Cu2MgTiO4 [No. 31]
functional: r²SCAN
net moment: 0.00 μB/atom

Hf12N13 [No. 148]
functional: GGA-PBEsol
net moment: 0.00 μB/atom

ScTe [Fm-3m]
functional: r²SCAN+rVV10
net moment: 0.00 μB/atom

CsTaWO6 [P4122]
functional: r²SCAN
net moment: 0.00 μB/atom

Ni5Te3 [Pmmn]
functional: r²SCAN
net moment: 0.00 μB/atom

CuPt-ordered InGaP2 [No. 160]
functional: r²SCAN+rVV10
net moment: 0.00 μB/atom

WC-type MoN [P-6m2]
functional: r²SCAN
net moment: 0.00 μB/atom

Bi4SnTe7 [No. 164]
functional: rev-vdW-DF2
net moment: 0.00 μB/atom

Ga3PSe3 [No. 20]
functional: r²SCAN+rVV10
net moment: 0.00 μB/atom

CsHf6Si6Sb4Te2 [No. 63]
functional: r²SCAN+rVV10
net moment: 0.00 μB/atom

La4Ga2O [I4/mmm]
functional: r²SCAN+rVV10
net moment: 0.00 μB/atom

RuNbO4 [P21/c]
functional: r²SCANh
net moment: 0.00 μB/atom

HfTi2Ta2C4As [P63/mmc]
functional: GGA-PBEsol
net moment: 0.00 μB/atom

FeNi2Zn [No. 139]
functional: r²SCAN
net moment: 1.03 μB/atom

La3Ru2Cu [No. 62]
functional: r²SCAN
net moment: 0.00 μB/atom

Mg5CdO6 [No. 12]
functional: r²SCAN
net moment: 0.00 μB/atom